First-principles data

compound & space group & case & method & result \\
\hline
MgZn2S3 & Imm2, orthorhombic & (010) facet, outermost layer ZnS, subsurface MgS & r²SCAN & shift of the outer Zn atoms toward the vacuum, relative to the slab midplane -0.43 Å; shift of the outer S atoms toward the vacuum, relative to the slab midplane 0.10 Å \\
BaSrLaBiO6 & P-1, triclinic & (1-12) facet, outermost layer O, subsurface 2 O and O & r²SCAN & shift of the outer O atoms toward the vacuum, relative to the slab midplane -0.58 Å \\
Li3NdBi2 & P-3m1, trigonal & (10-10) facet, outermost layer Li (out of LiBi), subsurface Bi (out of LiBi) and LiNd & r²SCAN & shift of the outer Li atoms toward the vacuum, relative to the slab midplane 0.02 Å \\
MnTiO4 & P21/c & (10-1) surface, ending in 2 O over MnTi & r2SCAN+U & shift of the outer O atoms toward the vacuum, relative to the slab midplane 0.02 Å \\
Ba4FeTaO8 & Cmmm & (010) surface, ending in Ba2O2 over FeTaO4 & r2SCAN+U & shift of the outer Ba atoms toward the vacuum, relative to the slab midplane -0.01 Å; shift of the outer O atoms toward the vacuum, relative to the slab midplane -0.03 Å \\
LiLa2HO3 & Immm & (101) surface, ending in half a plane of LiO over O & r²SCAN & shift of the outer Li atoms toward the vacuum, relative to the slab midplane 0.15 Å; shift of the outer O atoms toward the vacuum, relative to the slab midplane -0.09 Å \\
sodium carbonate & C2/m, monoclinic & (001) facet, outermost layer half a layer of Na, subsurface 2 O & r²SCAN & shift of the outer Na atoms toward the vacuum, relative to the slab midplane 0.05 Å \\
nickel selenite & Pnma, orthorhombic & (001) facet, outermost layer O, subsurface 2 O & r2SCAN+U & shift of the outer O atoms toward the vacuum, relative to the slab midplane -0.13 Å \\